| formula | space group | method | ρλ along the worst axis [×10⁻¹⁶ Ω m²] |
|---|---|---|---|
| Cr4Rh3Ir2 | No. 12 | r²SCAN | 19.4 |